Calculated properties

An H atom (neighbours Zn at 1.72 Å (which has 3 O), Zn at 1.81 Å (4 O); nearest O at 2.46 and 2.49 Å; H at 2.21 Å) with the most spin in its sphere at an O vacancy holding two H (charge +1; as two H on metals; the missing O was bonded to 1 Ga and 3 Zn; nearest metals Zn at 1.8 Å, Zn at 1.9 Å, Zn at 2.6 Å, Ga at 3.1 Å and In at 3.4 Å) in amorphous InGaZnO<sub>4</sub> was studied in LAK on r2SCAN geometries (remark: a learned potential made the glass; the structure isn't a minimum in HSE06; this form is never the stable one in HSE06), where its ¹H isotropic hyperfine coupling constant equals 705 MHz, its weakest principal hyperfine coupling to the hydrogen-1 nucleus equals 704 MHz, its intermediate-magnitude principal value of the ¹H hyperfine tensor equals 706 MHz and its largest-magnitude principal value of the ¹H hyperfine tensor equals 707 MHz.